Simulation summary

| Formula | Space group | Case | Theory | Remark | Result |
|---|---|---|---|---|---|
| SrIn | Fdd2 | r2SCAN structure, axes c < a < b | r2SCAN + Boltzmann transport with a constant mean free path | this method missed its lab check; its Fermi surface is small, so slight doping could change this greatly; the bands' parts of the mean Hall coefficient nearly cancel, so unequal scattering could change even its sign; so anisotropic that a polycrystal's value can lie far from the mean | normal Hall coefficient at 295 K (low field along a, negative for n-type conduction) -29.4 ×10⁻¹⁰ m³/C; normal Hall coefficient at 295 K (low field along b, negative for n-type conduction) 76.2 ×10⁻¹⁰ m³/C; low-field ordinary Hall coefficient RH at 295 K for B ∥ c -97.2 ×10⁻¹⁰ m³/C; direction-averaged ordinary low-field Hall coefficient RH at 295 K (negative for electrons) -16.8 ×10⁻¹⁰ m³/C |
| bcc W(110) / L10 TiAl(101) junction | - | listed bottom to top, 12:6 surface-cell match, strain ≤ 2.4%, close-packed rows parallel | PBEsol | the same calculation in r2SCAN missed its lab check; an idealized interface | adhesion work of TiAl atop W 4.89 J m⁻² |
| HfSiO4 on (001) silicon | - | O atom (bonded to 1 Si at 1.64 Å and 2 Hf at 2.09 to 2.31 Å; 1.0 Å into the amorphous HfSiO4 from the interface) in a stack | HSE06 | one small model of the interface | ground-state IAO charge of O -0.84 e |
| amorphous SiO2 with 4.1 OH per nm² | - | C atom (in C3H7AlO; bonded to H, O and 2 C) of the adsorbed product of the step O-H* + O-AlMe(OiPr)* → (O)2Al(OiPr)* + CH4 (earlier: AlMe2(OiPr) monomer binds at O-H and loses Me as CH4), coverage 0.69 per nm² | PBEsol ΔSCF on r2SCAN+rVV10 geometries | its lab check passed, but had no case like this; one small patch, and a learned potential made the glass; the surface is metastable, as it has a lower form; the product may have lower forms | C 1s XPS peak position on a binding-energy scale zeroed at the adsorbate-free surface's vacuum level and calibrated with one measured line 292.50 eV |
| sinoite (Si2N2O) | - | Fe_Si, charge -1, spin 5/2, about C1 symmetry, nucleus: Fe with 1 O at 1.82 Å and 3 N at 1.89 to 1.91 Å, part of the defect and with the most spin | r2SCAN on HSE06 geometries | - | spin-up minus spin-down electron count in the atom's Voronoi cell 4.033 electrons |
| M-phase (P21/c) HfO2 (011) film with 8 layers of metal ions and vacuum on both sides | - | before adsorption | LDA on r2SCAN+rVV10 geometries | not checked against measurements | surface formation energy (mean of both faces) 1.83 J m⁻²; energy with respect to the bulk monoclinic (P21/c) phase 532.8 meV per cation; magnitude of the vacuum-level offset between the two faces 0.00 eV |
| pristine W(110) | - | reaction HfCp2Cl2 → C10H9Cl2Hf* + H* (by C-H scission; HfCp2Cl2 = dichlorobis(cyclopentadienyl)hafnium) at a full inhibitor layer of aniline (bound by aniline → C6H6N* + ½ H2; 2.0 per nm²), cell footprint 1.48 nm² | rev-vdW-DF2//r2SCAN+rVV10 | not checked against measurements | ΔETS (vs. separated reactants) -0.26 eV; activation barrier relative to the adsorbed state 0.62 eV; TS energy on the inhibited surface relative to that on the uninhibited surface, each at its best site 1.61 eV; reaction energy to the adsorbed products, relative to the separated reactants -1.13 eV |
| first transition state in the aqueous cleavage of the Si-O bond of Si-OH at a corner of the cube Si8O12, whose other corners bear H (a cluster model of SiO2) by HF2⁻ | - | 3 further explicit waters, etchant at 1 mol/L, associative path; at this point: Si-F forms and H transfer | B3LYP-D4/C-PCM | - | internuclear distance of the scissile Si–O bond to the leaving group 1.687 Å; imaginary-mode frequency νi (magnitude) 127 cm⁻¹; internuclear distance of the nascent Si–F bond 2.242 Å; angle θ between the incipient bond and the bond to the leaving group (LG) 178 deg |
| NiAl(110) slab with Al/Ni termination and a N(CH3)2 adsorbate layer | - | 0.94 nm² of surface per periodic cell | r2SCAN+rVV10//rev-vdW-DF2 | not checked against measurements | ΔEf per adsorbate at θ = 1.1 nm⁻² (ref. CH4(g), NH3(g), H2(g)) 1.70 eV; ΔEf per adsorbate at θ = 2.1 nm⁻² (ref. CH4(g), NH3(g), H2(g)) 1.71 eV; ΔEf per adsorbate at θ = 3.2 nm⁻² (ref. CH4(g), NH3(g), H2(g)) 1.73 eV; ΔEf per adsorbate at θ = 4.3 nm⁻² (ref. CH4(g), NH3(g), H2(g)) 1.80 eV; ΔEf per adsorbate at θ = 5.3 nm⁻² (ref. CH4(g), NH3(g), H2(g)) 1.98 eV |
| the reaction C2H4* → CH2CH* + H* on Si-terminated IrSi(011) (axes b < a < c) | - | - | rev-vdW-DF2 | - | d(C–H) at the transition state for the bond being cleaved 1.67 Å; ν‡ (magnitude of the imaginary frequency, fixed slab) 720 cm⁻¹; net adsorbate charge at the transition state from Bader analysis -0.76 e; ZPE difference between transition state and initial state -0.14 eV |
| Si–N bond scission in Si(NH2)3-N(CH3)SiH3, a molecular model of SiCN, via acidic hydrolysis with H3O⁺ in water | - | 3 added explicit waters, c(etchant) = 1 mol/L, along the associative path | ωB97M-V/SMD//B3LYP-D4 | this method missed its lab check | Gibbs energy of the seventh transition state relative to the separated reactants (Si-N breaks, 25 °C) -56.4 kJ/mol; Gibbs energy ΔG of the post-reactive complex relative to the reactants at infinite separation (25 °C) -140.8 kJ mol⁻¹ |
| clean monoclinic ZrO2(-111) slab | - | F atom (bonded to 2 Zr of the surface) of reacted XeF2 (split into Xe (on Zr) and 2 × F (on Zr)), adsorbed at an areal density of 0.75/nm² | r2SCAN ΔSCF on r2SCAN+rVV10 geometries | not checked against measurements; other products may be lower | F 1s core-level shift (CLS) from the line of F bound to Xe in gas-phase XeF2 -1.45 eV; F 1s BE shift, initial-state part (reference: F bonded to Xe in gas-phase XeF2) -0.29 eV; F 1s core-level shift minus its initial-state part, relative to F bonded to Xe in gas-phase XeF2 -1.16 eV |
| CoSi | P213 | off-center O on the Si site | PBEsol | not checked against measurements; it's magnetic in only some functionals | relative formation energy of O (most stable site = 0) under extreme Co-rich conditions, at which a native defect forms at no energy cost 0.00 eV; relative formation energy of O (most stable site = 0) under extreme Si-rich conditions, at which a native defect forms at no energy cost 2.92 eV; formation energy relative to the most stable O site, at the midpoint of the chemical potential range 0.89 eV |
| the aqueous reaction H3PO4 + Si(OH)(OSiH3)2(NHSiH3) → Si(OH)(OSiH3)(NHSiH3)(OP(O)(OH)2) + SiH3(OH) | - | undissociated molecules at 1 mol/L in pure water, no explicit solvent | ωB97M-V/C-PCM//B3LYP-D4 | checked against only a few measurements | Gibbs free energy of reaction at 25 °C 12.6 kJ mol⁻¹ |
| loss of one H atom from adsorbed CH2NCH to the surface, forming CHNCH* and H*, on Si-terminated MoSi2(112) in the tetragonal phase | - | - | harmonic transition-state theory on r2SCAN+rVV10//rev-vdW-DF2 | the same calculation in rev-vdW-DF2 missed its lab check on barriers; the surface itself rearranges; the barrier may be too low, as DFT didn't follow the whole path | log₁₀ of the forward rate constant kf (s⁻¹) at 200 °C 0.0; log₁₀ of the forward rate constant kf (s⁻¹) at 300 °C 2.3; log₁₀ of the forward rate constant kf (s⁻¹) at 400 °C 3.9; log10 of the reverse rate coefficient in s⁻¹ per surface site at 300 °C, for unit coverages of the reacting species 3.9 |
| gas-phase reaction MoO2(acac)2 + H2 → MoO2H(acac) + Hacac | - | acac: acetylacetonato | transition-state theory on CCSD(T)//PBE0-D3(BJ) | not checked against measurements | log10 of the effective first-order rate constant in s⁻¹ for 100 Pa of coreactant at 200 °C -12.1; log10 of the effective first-order rate constant in s⁻¹ for 100 Pa of coreactant at 300 °C -9.2; log10 of the effective first-order rate constant in s⁻¹ for 100 Pa of coreactant at 400 °C -7.2 |
| cyclo[C(CH2CH3)(SiCl3)CHCHCHCH]* to cyclo[C(CH2CH3)(SiCl2)CHCHCHCH]* + Cl* over Ru/Si-terminated CsCl-type RuSi(110) | - | - | harmonic transition-state theory on RPBE//rev-vdW-DF2 | - | log10 of the reverse rate coefficient in s⁻¹ per surface site at 300 °C, for unit coverages of the reacting species -3.4; log₁₀ of the surface reaction probability per collision from the gas phase at 300 °C -25.4 |
| CCHCO* dissociation into CHC* and CO* on Ir(111) | - | - | optB88-vdW//rev-vdW-DF2 | the same calculation in rev-vdW-DF2 missed its lab check | forward activation barrier from the adsorbed reactant 0.67 eV |
| Ca adatom on a free-standing graphene sheet with a C monovacancy edged by 3 N dopants, one on each rim site | - | - | RPBE on r2SCAN+rVV10 geometries | the same calculation in r2SCAN+rVV10 missed its lab check | Eb at the lowest-energy site, relative to the free atom (positive = bound) 4.14 eV; ETS (through-sheet penetration, free atom = 0) 0.62 eV; most favourable site energy, adatom on the perfect sheet taken as zero -3.79 eV; relative energy of the pass-through transition state (zero: adatom on pristine sheet) 0.97 eV |
| CF2 adsorbed on hydroxylated wurtzite ZnO(0001), with 5.6 bridging OH per nm² | - | coverage 0.92 per nm², intact | r2SCAN+rVV10 | the slab has an unscreened polarization field; at best metastable, as a reacted form is lower in r2SCAN+rVV10; a bond of the surface opens | shortest adsorbate–surface F–Zn distance 2.18 Å; shortest adsorbate–surface C–Zn distance 1.97 Å; shortest adsorbate–surface C–O distance 1.33 Å; largest C-F bond length change upon adsorption 0.175 Å |
| hydrogenated amorphous silicon nitride (SiN:H) with 20% H (modelled as Si44N62H26) | - | reaction Si-H + H2 → Si-H + H2 of one molecule with one Si-H bond, at one 1.47 Å bond picked as typical, with the attacked Si bonded to 1 H and 3 N, and the leaving H to 1 Si | PBE0-D3(BJ) on r2SCAN+rVV10 geometries | the same calculation in r2SCAN+rVV10 missed its lab check on reaction energies; the glass is a bond-switching model; an exchange, so it measures only a rearrangement of the glass | reaction energy (relative to the gas-phase molecule and pristine glass, by-product in the gas phase, negative if exothermic) 0.00 eV |
| amorphous multicomponent oxide with In, Ga and Zn cations in a mole ratio of 2:3:1 | - | O atom (bonded to 1 In, 1 Ga and 1 Zn; 3.63 Å from the defect) at interstitial H (charge +1; as a hydroxyl; nearest metals Ga at 2.6 Å, Zn at 2.6 Å, Ga at 2.6 Å, Ga at 2.9 Å and Ga at 3.3 Å) | r2SCAN | such values missed their lab check; a learned potential made the glass | ¹⁷O quadrupolar coupling constant C_Q -5.19 MHz; EFG asymmetry parameter η 0.60 |
| Ta | Im-3m | tin on the tantalum sublattice at the γus configuration for (110) slip by 1/2[1-11] | PBEsol on r2SCAN geometries | not checked against measurements | segregation energy at the site closest to the fault plane (negative = bound) -0.060 eV |
| the reaction SiCl3N(C(CH3)(NCH3))(CH3)* → SiCl2N(C(CH3)(NCH3))(CH3)* + Cl* on Ni/Si-terminated NiSi(111) | - | - | optB88-vdW//rev-vdW-DF2 | the same calculation in rev-vdW-DF2 missed its lab check; a lower, chelated state may have been missed | forward activation barrier from the adsorbed reactant 0.80 eV |